Simulation summary

[DFT (PBE)] monoclinic Ba2Cs3As2I (space group C2/c): theoretical density = 3.51 g/cm³, energy relative to competing phases = 58 meV atom⁻¹, cohesive energy (E_coh) = 2.56 eV/atom
[DFT (r2SCAN)] triclinic Sn2Fr4S5 (space group P-1): theoretical density = 4.72 g/cm³, energy relative to competing phases = 11 meV atom⁻¹